Calculated properties

HSEsol gives Rb2MnF6 (Fm-3m) (-0.8% biaxial strain in the (111) plane) a net spin moment of 0.33 μ_B/atom. MACE-MPA-0+D3(BJ) (machine-learned potential) predicts that TlInP2 (R3m, #160) (under biaxial strain of +2% in the (11-20) plane) has a volume of 27.0 Å^3/atom. DFT-r2SCAN predicts that Zr6CN3 (R3) (-4.5% biaxial strain in the (0001) plane) has a cell parameter a of 5.419 angstrom, a cell parameter along the c axis of 16.34 angstrom, a calculated density of 7.207 g/cm³, an average nearest-neighbor distance ⟨dNN⟩ of 2.239 angstrom, a minimum first-shell coordination distance d_min of Zr of 2.234 angstrom and a maximum first-shell bond length around zirconium of 2.282 angstrom. DFT-PBE gives CaCoHg (Pmc2_1, #26) a formation enthalpy of -0.02 eV/atom. DFT-PBEsol predicts that pyrite-type FeTe2 (Pa-3, #205) has a calculated density of 8.761 g/cm³, an average nearest-neighbor distance ⟨dNN⟩ of 2.548 angstrom, a cell parameter a of 6.178 angstrom and a ⟨dNN⟩ (Te site, 4-fold coordination) of 2.621 angstrom. Experimentally, it has a = 6.294 Å (pyrite, synthesized under high pressure). Experimentally, FeTe2 (frohbergite, Pnnm) has a density of 8.094 g/cm³ (X-ray). DFT (LDA) gives In4PAs2Sb (R3m, #160) (under biaxial strain of +2% in the (0001) plane) a volume of 29.2 Å^3/atom. PBEsol+D3(BJ) gives In2PAs (P3m1) a formation enthalpy of -0.13 eV/atom. PBE+D3(BJ) predicts that GaAlP2 (P-4m2) has a lowest zone-center optical phonon frequency (negative if imaginary) of 116.4 cm⁻¹. MACE-MPA-0 (machine-learned potential) predicts that TaPO (P2_1/c, #14) (remark: doubtful: it relaxed to a cell whose proportions differ from the given one's by over 8%) has a bulk modulus K of 115 GPa. SevenNet-0 (machine-learned potential) gives HgMg3S3Se (P3m1) a stiffness matrix element C44 of 13.63 GPa, a ν (Hill average) of 0.348, a longitudinal sound velocity vl (polycrystalline) of 4.274 km s⁻¹, an isotropic aggregate VS of 2.064 km s⁻¹ and an elastic-constant Debye temperature TD of 236.7 K. DFT (LDA) predicts that SnSi2O6 (C2, #5) has a theoretical lowest direct bandgap of 3.237 eV. DFT-r2SCAN predicts that HfTiN2 (P-6m2) has a density of states N(E) averaged over approximately EF ± 0.2 eV of 0.276 states/eV per atom.